crystal & space group & system & functional & remark & result \\
\hline
CH$_3$(ads) → CH$_2$(ads) + H(ads) on the Mo(111) surface & - & - & rev-vdW-DF2 & - & C-H distance in the transition state (breaking bond) 1.61 Å; magnitude of the transition state's imaginary frequency (rigid slab) 1141 cm-1; net Bader charge on the adsorbate in the transition state -0.82 e; zero-point correction to the forward barrier -0.15 eV \\
aqueous cleavage of the Si-Si bond of SiH-Si across the dimer of a nine-atom cage cut from Si(100) and capped with H (a cluster model of silicon) by HF & - & 3 further explicit waters, etchant at 1 mol/L, direct path with no adduct & PBE0-D3(BJ)/SMD//B3LYP-D4 & this method missed its lab check; rough, as its top isn't a saddle & Gibbs energy barrier at 25 °C (largest rise from the reactants or any minimum reached first) 102.2 kJ/mol; log10 of the Eyring rate per bond in s⁻¹ (25 °C, 1 mol/L of etchant) -5.1 \\
SiO$_2$(101) (α-cristobalite, 4.9 single silanols/nm²) & - & band of the antisymmetric Si-Cl stretch of Cl bonded to Si (2 modes per cell) at the reacting site after the step O-H* + Si(nPr)Cl3 → O-SiCl3* + C3H8, 1.6 nm² cell & rev-vdW-DF2 & such values missed their lab check in r2SCAN+rVV10; the product may have lower forms & harmonic wavenumber (intensity-weighted mean) 590 cm-1 \\
bare Cu(111) & - & inhibitor layer of diethyl sulfide (bound by Et2S → C4H9S* + ½ H2), 1.48 nm² cell & r2SCAN+rVV10 & this method missed its lab check on layers' densities and losses & reaction energy per added molecule (from 0 to 0.7 per nm²) -0.41 eV; reaction energy per added molecule (from 0.7 to 1.3 per nm²) -0.24 eV; reaction energy per added molecule (from 1.3 to 2 per nm²) -0.25 eV \\
SiC & F-43m, cubic & C knock-on, bonded to 4 Si, 184-atom cell at 0 K, kicked about 3° off [111], 68° from pointing at a bonded neighbour, on a line that passes 1.6 Å from the Si atom 3.2 Å ahead, one trajectory after a recoil of 20.6 eV & HSE06 on r2SCAN geometries & not checked against measurements & energy stored in the relaxed damage 6.36 eV \\
parallel BN bilayer along the Ab Bc → Ab Ca sliding path & - & sites lettered from the bottom, anions in capitals & optB86b-vdW & not checked against measurements & lattice constant (fixed at the lone layer's) 2.510 Å; change in the electrostatic potential step (vacuum above minus below) -278.9 mV; switchable 2D polarization (half the magnitude of the change in the vertical dipole per area) 1.235 pC/m; 2D elastic constant C11 of one layer 289.3 N/m; 2D elastic constant C12 of one layer 63.8 N/m \\
single gas-phase pair of neutral Ar and K atoms & - & lowest electronic state found, relative to the separate atoms & scalar-relativistic ωB97M-V & not checked against measurements & interaction energy (0.15 Å apart) 11832.2 eV; interaction energy (0.2 Å apart) 6802.2 eV; interaction energy (0.25 Å apart) 4359.7 eV; interaction energy (0.3 Å apart) 2973.3 eV; interaction energy (0.35 Å apart) 2047.0 eV; interaction energy (0.4 Å apart) 1456.8 eV \\
gas-phase dissociative attachment (e + IrF$_2$(OH) → OH⁻ + IrF$_2$) & - & - & B2GP-PLYP-D3(BJ)//ωB97X-D3(BJ) & not checked against measurements & thermochemical threshold energy at 0 K 0.86 eV \\